DFT results

Within r²SCAN, WCo (P63/mmc) is found to have a ρ of 15.59 g/cm3, an energy relative to competing phases of 137 meV per atom, a crystal binding energy relative to isolated atoms of 6.21 eV/atom and an electronic density of states at the Fermi level N(E_F) of 0.53 per eV per atom.